When the reaction [C2H5O]* + Hf(NEtMe)4 → NEtMe* + [C2H5O]Hf(NEtMe)3 (Hf(NEtMe)4 = tetrakis(ethylmethylamido)hafnium) at a full inhibitor layer of ethanol (bound by EtOH → C2H5O* + ½ H2; 6.7 per nm²), less one molecule per cell, on clean W(110) (1.48 nm² cell, gas at 10 Pa) is calculated with transition-state theory on rev-vdW-DF2//r2SCAN+rVV10 (remark: not checked against measurements; an inhibitor lifts off the surface, over an unknown barrier; from a constrained structure, not a true saddle; the reference layer relaxed to a lower form; with estimated vibrations), the log10 of the rate constant of the reaction from the adsorbed state in s⁻¹ (250 °C) is -22.8.
We ran transition-state theory on rev-vdW-DF2//r2SCAN+rVV10 on the reaction Mo(CO)6 → Mo(CO)5* + CO at a full inhibitor layer of pivalic acid (bound by tBuCOOH + OH* → C5H9O2* + H2O; 2.8 per nm²) on amorphous SiO2 film surface with an areal OH density of 4.1/nm² (1.45 nm² cell, gas at 10 Pa) (remark: not checked against measurements; one patch of a glass that a learned potential made; the slab has a lower form; with estimated vibrations) and found that its log10 of the rate constant of the reaction from the adsorbed state in s⁻¹ (250 °C) is -9.1.
When the reaction O-[C4H12NSi]* + HfCl4 → O-HfCl3* + [C4H12NSi]Cl at a full inhibitor layer of bis(dimethylamino)dimethylsilane (bound by SiMe2(NMe2)2 + H* → SiC4H12N* + C2H7N; 1.7 per nm²), less one molecule per cell, on amorphous HfO2 film surface with an areal OH density of 6.7/nm² (1.19 nm² cell, gas at 10 Pa) is calculated with transition-state theory on HSE06-D3(BJ)//r2SCAN+rVV10 (remark: not checked against measurements; from a constrained structure, not a true saddle; one patch of a glass that a learned potential made; other bonds change too; with estimated vibrations), the log10 of the rate constant of the reaction from the adsorbed state in s⁻¹ (250 °C) is -6.9.
We ran transition-state theory on optB88-vdW//r2SCAN+rVV10 on the reaction Hhfac → hfac* + H* (by O-H scission, opening one of the surface's Si-N bonds; Hhfac = hexafluoroacetylacetone (enol)) on a-Si3N4 surface bearing 4.3 NH2 groups and 4.3 NH groups per nm² (1.16 nm² cell, gas at 10 Pa) (remark: r2SCAN+rVV10 missed its lab check on sticking probabilities; its edge-sharing tetrahedra may be unusually reactive; one patch of a glass that a learned potential made; the slab has a lower form; with estimated vibrations) and found that its log10 of the rate constant of the reaction from the adsorbed state in s⁻¹ (250 °C) is 11.1.
We ran transition-state theory on optB88-vdW//r2SCAN+rVV10 on the reaction HfCp(NMe2)3 → Hf(C5H5)(NMe2)2* + NMe2* (HfCp(NMe2)3 = (cyclopentadienyl)tris(dimethylamido)hafnium) at a full inhibitor layer of 1-hexyne (bound by BuCCH → C6H9* + ½ H2; 6.3 per nm²), less one molecule per cell, on bare Ru(0001) (1.57 nm² cell, gas at 10 Pa) (remark: not checked against measurements; a structure isn't fully relaxed; a surface atom is drawn up, over an unknown barrier; from a constrained structure, not a true saddle; with estimated vibrations) and found that its log10 of the rate constant of the reaction from the adsorbed state in s⁻¹ (250 °C) is -55.9.
We ran transition-state theory on rev-vdW-DF2//r2SCAN+rVV10 on the reaction MoCl5 → MoCl4* + Cl* at a full inhibitor layer of CF3C2H4SH (bound by CF3C2H4SH + OH* → C3H4SF3* + H2O; 2.7 per nm²) on amorphous Al2O3 film surface with an areal OH density of 7.2/nm² (1.11 nm² cell, gas at 10 Pa) (remark: not checked against measurements; from a constrained structure, not a true saddle; one patch of a glass that a learned potential made; the slab has a lower form; with estimated vibrations) and found that its log10 of the rate constant of the reaction from the adsorbed state in s⁻¹ (400 °C) is 1.4.
We ran transition-state theory on optB88-vdW//r2SCAN+rVV10 on the reaction Mo(NMe2)4 → C8H23MoN4* + H* (by C-H scission; Mo(NMe2)4 = tetrakis(dimethylamido)molybdenum) at a full inhibitor layer of aniline (bound by aniline → C6H6N* + ½ H2; 2.6 per nm²) on bare Mo(110) (1.54 nm² cell, gas at 10 Pa) (remark: not checked against measurements; an unconfirmed saddle; the inhibitors move aside, over an unknown barrier; with estimated vibrations) and found that its log10 of the rate constant of the reaction from the adsorbed state in s⁻¹ (250 °C) is -5.5.
When the reaction Mo(PhEt)2 → Mo(PhEt)* + PhEt* (Mo(PhEt)2 = bis(ethylbenzene)molybdenum) at a full inhibitor layer of ethanol (bound by EtOH → C2H5O* + ½ H2; 6.7 per nm²) on clean TiN (100) facet (1.78 nm² cell, gas at 10 Pa) is calculated with transition-state theory on rev-vdW-DF2//r2SCAN+rVV10 (remark: not checked against measurements; a structure isn't fully relaxed; a surface atom is drawn up, over an unknown barrier; from a constrained structure, not a true saddle; its electronic state is in doubt; with estimated vibrations), the log10 of the rate constant of the reaction from the adsorbed state in s⁻¹ (250 °C) is -68.9.